DFT results

At the r²SCAN+D3(BJ) level, AuPS2 (Pm) (remark: doubtful) shows a hole mass (harmonic mean over directions) of 0.818 m_e. According to PET-OMat-S (machine-learned potential), a neutral Pt vacancy (next to 4 Fe, 6 Ni and 2 Pt) in Fe2Pt3Ni3 (F222) (32-atom cell, from the pure elements) has a formation energy of 2.1 eV. At the DFT-PBEsol level, a neutral Ni interstitial in Y3NiAl3 (P-1) (28-atom cell) (remark: doubtful: it relaxed to a cell whose proportions differ from the given one's by over 8%) shows a density of states within about 0.4 eV of the Fermi level of 0.809 states/eV per atom. At the DFT-r2SCAN level, the Sn3Ge2Si(100) surface (I-4m2) (8.6-Å-thick slab passivated with hydrogen) shows a surface energy relative to the bulk and H2 molecules of 0.392 J/m².